{"compound": "triclinic La4LuSc3O12", "space_group": "P-1", "method": "r2SCAN", "hole mass (harmonic mean over directions) [m_e]": 1.156}
{"compound": "La2Ti2O7", "space_group": "Cmc21", "system": "+1.2% shear strain between [010] and [100]", "method": "r2SCAN+SOC", "remark": "doubtful", "hole mass (harmonic mean over directions) [m_e]": 3.542}
{"compound": "ideal beta-cristobalite SiO2", "method": "GLLB-SC", "remark": "doubtful", "hole mass (harmonic mean over directions) [m_e]": 1.404}
{"compound": "rhombohedral ZnCl2", "space_group": "R-3m", "method": "rev-vdW-DF2", "remark": "doubtful", "hole mass (harmonic mean over directions) [m_e]": 1.558}
{"compound": "tetragonal Ba2ZrHfO6", "space_group": "P4/mmm", "method": "PBE", "remark": "doubtful", "hole mass (harmonic mean over directions) [m_e]": 1.211}
{"compound": "Na2MnCl4", "space_group": "Pbam", "system": "-1.5% uniaxial strain along [001]", "method": "PBE", "remark": "doubtful", "hole mass (harmonic mean over directions) [m_e]": 2.936}
{"compound": "Mg2ZrTiO6", "space_group": "Amm2", "method": "RPBE", "remark": "doubtful", "hole mass (harmonic mean over directions) [m_e]": 1.562}
{"compound": "MoSeTe", "space_group": "R3m", "method": "LDA", "hole mass (harmonic mean over directions) [m_e]": 1.060}
{"compound": "trigonal Ag2ThN2", "space_group": "P-3", "system": "under an applied pressure of 6 GPa", "method": "mBJ", "hole mass (harmonic mean over directions) [m_e]": 1.252}
{"compound": "cubic HgHF", "space_group": "F-43m", "method": "PBE", "hole mass (harmonic mean over directions) [m_e]": 0.808}
{"compound": "tetragonal BaAg2GeS4", "space_group": "I-42m", "system": "+3% biaxial strain parallel to (001)", "method": "PBEsol", "remark": "doubtful: the gap is so narrow that the bands may be inverted", "hole mass (harmonic mean over directions) [m_e]": 0.460}
{"compound": "monoclinic Ga6Te2Se3S", "space_group": "Cm", "method": "PBE+D3", "hole mass (harmonic mean over directions) [m_e]": 0.302}
{"compound": "rhombohedral ScAlN2", "space_group": "R-3m", "system": "+1% equibiaxial strain in (10-10), other strain components zero", "method": "rev-vdW-DF2", "hole mass (harmonic mean over directions) [m_e]": 0.482, "energy relative to the unstrained cell [meV/atom]": 3.384, "mean in-plane stress, positive in tension [GPa]": 5.375}
{"compound": "TaSbV2O10", "space_group": "P4", "method": "PBEsol", "remark": "doubtful", "hole mass (harmonic mean over directions) [m_e]": 1.937}
{"compound": "K2NaAlF6", "space_group": "Fm-3m", "system": "+2% biaxial strain in the (111) plane", "method": "PBEsol", "remark": "doubtful", "hole mass (harmonic mean over directions) [m_e]": 3.907}
{"compound": "3C-SiC", "space_group": "F-43m", "system": "-1% [001] uniaxial strain", "observed": "unstrained SiC (3C, F-43m): hole mass 0.45 m_e", "method": "PBE", "hole mass (harmonic mean over directions) [m_e]": 0.490, "energy relative to the unstrained cell [meV/atom]": 1.058, "uniaxial stress, positive in tension [GPa]": -3.152}
{"compound": "Be3Zn3S4Se2", "space_group": "Cm", "system": "-0.5% uniaxial strain along [001]", "method": "PBE", "hole mass (harmonic mean over directions) [m_e]": 0.435, "energy relative to the unstrained cell [meV/atom]": 0.187, "uniaxial stress, positive in tension [GPa]": -0.577}
{"compound": "tetragonal GeSnO2", "space_group": "P4mm", "method": "rev-vdW-DF2", "hole mass (harmonic mean over directions) [m_e]": 1.133}
{"compound": "rhombohedral PbAs2Se2Te2", "space_group": "R-3m", "method": "LDA", "remark": "doubtful: the gap is so narrow that the bands may be inverted", "hole mass (harmonic mean over directions) [m_e]": 0.125}
{"compound": "WMo3Se8", "space_group": "Pmm2", "method": "PBE+D3(BJ)", "hole mass (harmonic mean over directions) [m_e]": 0.904}
{"compound": "β-Ge3N4", "space_group": "P63/m", "system": "+3% biaxial strain in the (0001) plane", "method": "PBEsol", "remark": "doubtful", "hole mass (harmonic mean over directions) [m_e]": 2.411}
{"compound": "orthorhombic WMo3S8", "space_group": "Pmm2", "system": "+2% equibiaxial strain in (010), other strain components zero", "method": "PBE+D3(BJ)", "hole mass (harmonic mean over directions) [m_e]": 0.632, "energy relative to the unstrained cell [meV/atom]": 11.98, "mean in-plane stress, positive in tension [GPa]": 5.471}
{"compound": "tetragonal ScInN2", "space_group": "P4/mmm", "system": "+1% strain along the [110] axis, no transverse cell relaxation", "method": "PBEsol", "remark": "doubtful", "hole mass (harmonic mean over directions) [m_e]": 0.520}
{"compound": "monoclinic Li2ScYS4", "space_group": "C2/m", "method": "PBEsol", "hole mass (harmonic mean over directions) [m_e]": 0.779}
{"compound": "cubic In6AsPO8", "space_group": "P23", "method": "PBEsol", "remark": "doubtful: the gap is so narrow that the bands may be inverted", "hole mass (harmonic mean over directions) [m_e]": 0.208}
{"compound": "rhombohedral MgCdS2", "space_group": "R-3m", "system": "+0.75% biaxial strain parallel to (0001)", "method": "LDA", "hole mass (harmonic mean over directions) [m_e]": 0.654, "energy relative to the unstrained cell [meV/atom]": 0.988, "mean in-plane stress, positive in tension [GPa]": 1.141}
{"compound": "cubic Cs2ZrI6", "method": "PBEsol", "remark": "doubtful", "hole mass (harmonic mean over directions) [m_e]": 0.790}
{"compound": "tetragonal HfZrSiGeO8", "space_group": "I-4m2", "system": "+2.4% biaxial strain parallel to (001)", "method": "r2SCAN", "hole mass (harmonic mean over directions) [m_e]": 2.496}
{"compound": "trigonal Pb2Zn2Se2TeS", "space_group": "P3m1", "method": "PBEsol", "hole mass (harmonic mean over directions) [m_e]": 0.503}
{"compound": "orthorhombic SiGe", "space_group": "Amm2", "system": "-1.2% biaxial strain parallel to (100)", "method": "PBE", "hole mass (harmonic mean over directions) [m_e]": 0.176, "energy relative to the unstrained cell [meV/atom]": 3.542, "mean in-plane stress, positive in tension [GPa]": -2.149}
{"compound": "tetragonal GeZrTi2O8", "space_group": "I-4m2", "method": "PBE", "hole mass (harmonic mean over directions) [m_e]": 1.765}
{"compound": "monoclinic Y2GeSiO7", "space_group": "Cm", "method": "r2SCAN", "remark": "doubtful", "hole mass (harmonic mean over directions) [m_e]": 3.106}